Compound; Method; Remark; Adatom–Mo bond length (shortest) at the most stable site [angstrom]; Vertical adatom height in the most favourable adsorption site, referenced to the clean surface's outermost atom [angstrom]; net Bader charge at the lowest-energy adsorption site [e]; Absolute Hirshfeld spin moment of the adatom at its most stable site [Bohr magnetons]
a single Ru adatom on Mo(110) with Zn in a quarter of its top layer; r²SCAN+rVV10; the added element's arrangement is assumed; 2.37; 1.53; -0.61; 0.00